Simulation summary

Pca2_1 HfO2 (001) slab in vacuum (12 cation layers), without surface passivation, polar axis along [001], surfaces designated by the film's polarization as cut | LDA on r2SCAN+rVV10 geometries (remark: not checked against measurements; the film left that phase as it relaxed, and what it became depends on the search; the phase may yet survive in DFT; a lower form may have been missed) | excess energy per surface area (mean of both faces, relative to the crystal) 2.058 J/m² | energy relative to the bulk monoclinic (P21/c) phase 329.0 meV per cation | vacuum level at the polarization's positive face minus that at its negative face 0.01 eV
Pca2_1 Hf0.5Zr0.5O2 (001) slab in vacuum (8 cation layers), c is the polar axis, cation planes alternate between Hf and Zr, top and bottom surfaces each have 2 O replaced by 2 × 2 F per cell (26 Å²), face names follow the as-cut polarization | r2SCAN+rVV10 (remark: not checked against measurements; the film left that phase as it relaxed, and what it became depends on the search) | excess energy per surface area (mean of both faces, relative to the crystal and free HF and H2O at 0 K) -1.418 J/m² | energy relative to the bulk monoclinic (P21/c) phase and free HF and H2O at 0 K -253.2 meV per cation | vacuum level at the polarization's positive face minus that at its negative face 0.00 eV
vacuum-separated ZrO2 (001) slab containing 6 cation planes and constructed from the tetragonal structure (space group P42/nmc), hkl for a 3.6 × 3.6 × 5.2 Å cell, adsorbate-free, in-plane cell optimized, areas quoted as cleaved | r2SCAN+rVV10 (remark: not checked against measurements; the film left that phase as it relaxed, and what it became depends on the search) | excess energy per surface area (mean of both faces, relative to the crystal) 1.262 J/m² | energy relative to the bulk monoclinic (P21/c) phase 400.2 meV per cation | magnitude of the difference between its faces' vacuum levels 0.00 eV